DFT results

DFT-r2SCAN run on orthorhombic ordered Mg0.25Zn0.75O (#38) finished: longest distance from O to its first shell of neighbours = 1.987 Å
PBE+U run on orthorhombic VTlGdO4 (#62) finished: formation energy = -2.58 eV per atom
DFT-PBEsol run on sulvanite-type NbCu3Se4 finished: static dielectric constant = 8.1
DFT (LDA) run on tetragonal Mo4WTa3N4 (#99), +0.75% biaxial strain in the (001) plane finished: density of states within about 0.4 eV of the Fermi level = 0.309 states/eV per atom
DFT-r2SCAN run on cubic Sn3C5 (#215) finished: formation energy = 1.15 eV per atom
DFT-PBE run on orthorhombic VTaN2 (#44), -4.5% uniaxial strain along [010] finished: volume = 9.6 Å³ per atom
EAM (force field) run on tetragonal PtCo3Fe4 (#123) (remark: doubtful: it relaxed to a cell whose proportions differ from the given one's by over 8%; without LO-TO splitting) finished: highest zone-center phonon = 289 cm⁻¹
DFT-PBEsol run on CsLuC2O6 (C2/c), at 5 GPa finished: computed smallest direct gap = 4.482 eV
revPBE run on cubic SnAuMgAg (#216) finished: density of states within about 0.2 eV of the Fermi level = 0.349 states/eV per atom, mean Fermi velocity = 8.753 10⁵ m/s
DFT-r2SCAN run on monoclinic VTiNb2S8 (#8) (remark: doubtful: it includes the strain energy of another functional's geometry) finished: formation energy = -1.00 eV per atom
DFT-PBEsol run on hexagonal MoRu4NbC6 (#187), +3% uniaxial strain along [0001] finished: mean transverse strain = -0.806 %
DFT-r2SCAN run on hexagonal MoTiN2 (#194) finished: elastic constant C33 = 787.7 GPa, elastic constant C44 = 223.7 GPa, Poisson's ratio (Hill average) = 0.230, longitudinal speed of sound in a polycrystal = 9.153 km/s, transverse speed of sound in a polycrystal = 5.422 km/s, elastic Debye temperature = 835.3 K
DFT-PBE run on CdPtCl6 (R-3) finished: shear modulus (Hill average) = 15.47 GPa, Young's modulus (Hill average) = 40.77 GPa, elastic constant C11 = 53.31 GPa, elastic constant C12 = 22.19 GPa, elastic constant C13 = 30.86 GPa
DFT-PBEsol run on α-GeTe (R3m), +0.5% uniaxial strain along [11-20] (remark: without LO-TO splitting) finished: highest zone-center phonon = 118 cm⁻¹; vs experiment: unstrained GeTe (rhombohedral, R3m): highest zone-centre phonon 122 cm⁻¹ (A1 mode, Raman)
r2SCAN+rVV10 run on orthorhombic Al6Co2RhRu3 (#65) finished: density of states within about 0.4 eV of the Fermi level = 0.516 states/eV per atom
rev-vdW-DF2 run on hexagonal ReMoS2Se2 (#187), +1.5% uniaxial strain along [11-20] finished: density of states within about 0.2 eV of the Fermi level = 0.427 states/eV per atom